Computed values

Crystal  Symmetry  Case  Method  Remark  Result
FrK2NbO4  I-42m  -  rVV10  doubtful: it includes the strain energy of another functional's geometry  formation energy -2.29 eV per atom
Co9AuSn2  P-3m1  -  HSE06  -  average DOS within approximately ±0.4 eV of the Fermi level 0.346 states/eV per atom; spin polarization near the Fermi level -34.76 %; maximum local spin moment 2.135 Bohr magnetons
lanthanum nickel copper silicide La2Ni4CuSi3  #115  -1% isotropic strain within the (110) plane  optB88-vdW  -  average DOS within approximately ±0.2 eV of the Fermi level 0.684 states/eV per atom
intermetallic W2Ni  #140  -  PET-OMat-S (machine-learned potential)  -  second-order elastic constant C44 125.5 GPa; Hill-averaged Poisson ratio 0.318; v_L (polycrystal) 5.072 km/s; S-wave velocity of the polycrystalline material 2.619 km/s; elastic-constant Debye temperature T_D 359.6 K
scandium indium telluride Sc2InTe  #194  -  PBEsol  -  second-order elastic constant C33 101.8 GPa; second-order elastic constant C44 56.20 GPa; Hill-averaged Poisson ratio 0.296; v_L (polycrystal) 4.346 km/s; S-wave velocity of the polycrystalline material 2.338 km/s; elastic-constant Debye temperature T_D 267.5 K
Li5HF4  #166  -  PBEsol  -  formation energy -2.46 eV per atom
intermetallic Pu3Al  #99  -  PBEsol  -  volume 19.5 Å³/atom
alpha-tungsten hexachloride  -  [1-100]–[11-20] shear strain: +6.75%  LDA  doubtful  electron band mass 1.20 m₀